DFT results

Formula	Symmetry	experimental value	Method	Result
defect chalcopyrite ZnGa₂Te₄	-	density 5.67 g/cm³ (defect chalcopyrite, structure type marked uncertain)	r2SCAN+rVV10	theoretical density 5.64 g/cm^3; energy relative to competing phases -17 meV atom⁻¹; cohesive energy per atom 2.98 eV/atom
IrGaGe	F4̄3m, no. 216	-	r2SCAN meta-GGA	theoretical density 10.83 g/cm^3; cohesive energy per atom 4.91 eV/atom; density of states at the Fermi level 0.554 per eV per atom
YPt₂In₇	I4/mmm, no. 139	-	r2SCAN meta-GGA	theoretical density 9.32 g/cm^3; energy relative to competing phases -12 meV atom⁻¹; cohesive energy per atom 3.82 eV/atom; density of states at the Fermi level 0.30 per eV per atom
CaCr₂As₂	I4/mmm, no. 139	-	r2SCAN meta-GGA	theoretical density 5.03 g/cm^3; energy relative to competing phases 36 meV atom⁻¹; cohesive energy per atom 3.61 eV/atom; density of states at the Fermi level 0.48 per eV per atom